Computed values

Formula, Symmetry, Case, Theory, Remark, Result
ZrTiPd2, P4/mmm, -, r²SCAN, -, density of states within about 0.2 eV of the Fermi level 0.814 states/eV per atom; mean Fermi velocity 4.105 10⁵ m/s
HfSi2C3, Imm2, -, r²SCAN, -, calculated band gap 0.73 eV
Rh4CuAl3, No. 47, "point defect Pt(Rh) (next to 8 Al and 6 Rh), substitution level 1/16", PET-OMat-S (machine-learned potential), -, substitution energy 0.00 eV
Ba3Cu2Si4, C2/m, "neutral Si vacancy (next to 2 Cu and 1 Si), 27-atom cell", MS1, -, density of states within about 0.4 eV of the Fermi level 0.461 states/eV per atom
stannite-type Cu2ZnSiTe4, -, "point defect Ag(Si), substitution level 1/5", vdW-DF2, doubtful: it includes the strain energy of another functional's geometry, substitution energy 0.63 eV
PbBi3Fe3TiO12, No. 1, "point defect Va(O)⁰ (site 10 of 12), supercell size: 40 atoms, reference: pure elements", vdW-DF-cx, not the ground state; doubtful: it includes the strain energy of another functional's geometry, formation energy 3.78 eV
MgScZnIn, No. 216, "point defect Au(Mg), substitution level 1/8", r²SCAN, -, lattice constant a 6.810 Å; mean distance from the doped site to its 8 nearest neighbours 2.901 Å; change in volume per atom -0.816 %
PbGeI4, No. 12, -, rVV10, -, mean electron effective mass 0.31 m_e
Cu2ZnSnS4, I-4, "Hf substituting for Zn, 1 in 5", HSE, doubtful, calculated widest gap near the Fermi level 1.020 eV
CuCrO4, Cmcm, -, r²SCAN, -, density of states within about 0.4 eV of the Fermi level 0.303 states/eV per atom; spin polarisation near the Fermi level -96.05 %; largest spin moment on one atom 0.653 μB
Cu4TeSe5, Pmmn, "Bi substituting for Se (next to 4 Cu), 1 in 20", HSE, doubtful: it includes the strain energy of another functional's geometry, substitution energy 0.78 eV
AlPtNi12Cu2, No. 139, -, HISS, -, net magnetic moment 0.67 μB/atom
Mg2InN, No. 166, "(11-20) facet, 4.8 Å thick", r²SCAN, -, surface energy 1.29 J/m2
bcc W, -, "point defect La(W), substitution level 1/32", r²SCAN, -, lattice constant a 3.185 Å; mean distance from the doped site to its 8 nearest neighbours 2.798 Å; change in volume per atom 1.595 %
Zn3Al, No. 166, "(11-20) facet, 5.6 Å thick", DFT-LDA, -, density of states within about 0.2 eV of the Fermi level 0.339 states/eV per atom
anosovite-type Ta3N5, -, "point defect Ru(Ta) (site 2 of 2), substitution level 1/18", GGA-PBEsol, "doubtful: the moment doesn't fit the electron count, so bands are partly filled on this k-mesh", net spin moment of the cell 1.222 μB; largest spin moment on one atom 0.541 μB
Y8FeGa2, No. 12, "(100) facet, 8.5 Å thick", HSE, -, density of states within about 0.2 eV of the Fermi level 0.370 states/eV per atom
Rb2NaRhF6, No. 225, "(110) facet, 12.0 Å thick", HISS, -, calculated smallest direct gap 5.299 eV
MgZr2N, No. 160, -, r²SCAN+rVV10, -, density of states within about 0.2 eV of the Fermi level 0.575 states/eV per atom; mean Fermi velocity 3.603 10⁵ m/s
Sr2RuFeO6, C2/m, "neutral Ru vacancy, 40-atom cell", r²SCAN+rVV10, -, net spin moment of the cell 23.96 μB; largest spin moment on one atom 3.059 μB
Sr2NiPdSe4, No. 12, -, B1WC, doubtful, calculated band gap 1.06 eV
GaO, No. 71, "(010) facet, 9.9 Å thick", HSE, -, ionization energy 5.80 eV
Sr2LiAg3Al2Se8, No. 3, -, GGA-PBEsol, -, formation energy -0.90 eV/atom
PtNi2CuAl2, No. 99, "(110) facet, 6.2 Å thick", MACE-MPA-0 (machine-learned potential), -, surface energy 1.36 J/m2
Pb3Zn2S5, No. 8, "point defect S(Pb)⁰ (site 3 of 3), supercell size: 30 atoms, reference: pure elements", r²SCAN+SOC, doubtful: it includes the strain energy of another functional's geometry, formation energy 2.15 eV
Ca2Pt4AgGa3, No. 115, "point defect Ca(i)⁰, 40-atom simulation cell", TM, -, density of states within about 0.4 eV of the Fermi level 0.345 states/eV per atom
LaAuS2, No. 7, "point defect Se(S) (next to 2 Au), substitution level 1/16", r²SCAN, -, substitution energy 0.36 eV
La5Rh2Bi, No. 69, "point defect Pb(Bi), substitution level 1/4", DFT-LDA, doubtful: it includes the strain energy of another functional's geometry, substitution energy 0.61 eV
MgC2, No. 136, "point defect Se(C), substitution level 1/32", evGW0@r²SCAN, doubtful, calculated widest gap near the Fermi level 1.967 eV
LaFeCoB2, No. 119, -, MACE-MPA-0 (machine-learned potential), -, lowest optical phonon at the zone centre (negative if imaginary) 110.1 cm⁻¹
MgSc2B6, -, "(10-10) film, about 14 Å thick ({11-20} on the underlying hexagonal axes), with Y for the outermost Sc", optB88-vdW, -, work function 3.13 eV
Mg8B31Ge, No. 1, -, TM, -, calculated widest gap near the Fermi level 0.237 eV; calculated gap between filled and empty levels 0.000 eV